Simulation summary

When substitutional Pb on the In site (Pb_In) in In1 La3 Ru1 (R3c) (1/6 substitution) is calculated with MS1, the N(E) within ~0.4 eV of EF is 0.748 states/eV per atom.

When a neutral In vacancy (V_In) (site 2 of 4) in Al1 As1 In2 Sb2 (Pm) (vs. pure elements, 24 atoms/cell) is calculated with PET-MAD-S 1.6 (machine-learned potential), the formation energy is 2.61 eV.

We ran LDA on SnSiTe3 (P-31m) and found that its N(E) within ~0.4 eV of EF is 0.358 states/eV per atom.

We ran HSE06+D3(BJ) on a neutral Al vacancy (V_Al) (next to 1 Ga and 3 Te) in Al1 Ga3 Se3 Te1 (P3m1) (64 atoms per supercell) (remark: doubtful: a missing or small moment may come from starting with too little spin, or none) and found that its calculated energy gap between occupied and unoccupied states is 0.000 eV, its total magnetic moment per cell is 0.000 Bohr magnetons and its maximum local spin moment is 0.000 Bohr magnetons.